Calculations on a Cu₂O(111) slab with 4.8 HCl per nm² adsorbed on its originally bare surface (surface area of 1.24 nm² per cell) with r²SCAN+rVV10 (remark: a rebuilt layer, which a real surface needn't reach; from a provisional projection) yield a ⟨ICOHP⟩ of intact O–Cu back bonds, before modification, surface O sites taking up 1 added H of -3.27 eV and a ⟨ICOHP⟩ of intact O–Cu backbonds, after modification, surface O with 1 added H of -2.63 eV.